According to r²SCAN, the (01-12) face of platinum gallium silicide PtGaSi in R-3m has a work function of 4.8 eV.
At the r²SCAN level, the (110) face of TaMo7Ge4Si12 in P4/mmm shows a work function of 4.2 eV.
According to r2SCAN+rVV10, the (100) face of tantalum iridium aluminum antimonide Ta3Ir4Al2Sb3 in Fmm2 has a work function of 4.6 eV.
At the r²SCAN level, the (109) surface of Sr3Al10Si2 in I4/mmm shows a work function of 3.8 eV.
According to r2SCAN+rVV10, the (110) face of TbYPt6 intermetallic in Fm-3m has a work function of 4.3 eV.
At the r²SCAN level, the (100) surface of Sc2Co3Al9 in C2/c (no spin) shows a work function of 4.4 eV.
According to r²SCAN, the (112) face of zirconium aluminum germanide ZrAl2Ge in I4/mmm has a work function of 4.3 eV.
At the r²SCAN level, the (11-20) face of zirconium aluminum carbide Zr5Al3C in P63/mcm shows a work function of 4.4 eV.
According to r²SCAN, the (221) face of L21 ScCu2Al has a work function of 3.5 eV.
At the r²SCAN level, the (100) surface of LaPd3Si in P4/nmm shows a work function of 3.7 eV.
According to r2SCAN+U+rVV10, the (211) face of potassium copper oxide KCu3O4 in Pm-3n has a work function of 4.8 eV.
According to GGA-PBEsol, the (011) face of Ti3BN in Cmcm has a work function of 3.8 eV.
At the GGA-PBEsol level, the (001) face of lithium rhodium hydride Li4RhH4 in I4/m shows a work function of 3.1 eV.
At the r²SCAN level, the (21-31) face of CaCu5-type lanthanum pentanickel shows a work function of 3.7 eV. Experiment gives LaNi5 (phase not stated) a work function of 3.47 eV (1200 to 1450 K, thermionic, at maximum emission current, thermionic emission).
At the r²SCAN level, the (001) surface of SrGa4 in I4/mmm shows a work function of 3.0 eV.
At the r²SCAN level, the (110) face of L10 iron palladium shows a work function of 4.5 eV.
According to r²SCAN, the (101) face of ruthenium dinitride in Pnnm has a work function of 3.9 eV.
According to r²SCAN, the (01-12) face of titanium tungsten carbide Ti3W10C13 in R-3m has a work function of 4.8 eV.
At the r²SCAN level, the (210) face of manganese carbide Mn2C in Pnnm shows a work function of 4.2 eV.
According to r2SCAN+rVV10, the (0001) surface of KNi4Sc16Ge4Te16 in P-6m2 (no spin) has a work function of 3.1 eV.
At the r²SCAN level, the (110) face of Ti3SbN in Pm-3m shows a work function of 3.2 eV.
According to r²SCAN, the (211) face of W3Mo intermetallic in Fm-3m has a work function of 4.2 eV.
According to GGA-PBEsol, the (331) face of PdSn2 intermetallic in Fm-3m has a work function of 4.4 eV.
According to r²SCAN, the (11-20) surface of Ta3Co16 in P63/m has a work function of 4.5 eV.
According to r²SCAN, the (210) face of PtCuBe4 intermetallic in F-43m has a work function of 4.6 eV.
According to r²SCAN, the (001) face of LaY2Ge2Te in Pmmn has a work function of 3.3 eV.
According to r²SCAN, the (100) surface of FeAl3Si2 in Pbcn (no spin) has a work function of 4.6 eV.
According to r²SCAN, the (31-2) surface of Fe3Pd8 in C2/m has a work function of 4.8 eV.
At the r²SCAN level, the (110) face of Ca3NTe in Pm-3m shows a work function of 2.6 eV.
At the r²SCAN level, the (11-23) face of α-zirconium in P63/mmc shows a work function of 3.3 eV. In experiments on Zr (α, P63/mmc), the work function is 4.05 eV.
At the r2SCAN+rVV10 level, the (111) face of osmium aluminum antimonide OsAlSb in Cmce shows a work function of 4.5 eV.
According to r2SCAN+rVV10, the (110) face of Ru2ZnSn intermetallic in P4/mmm has a work function of 4.7 eV.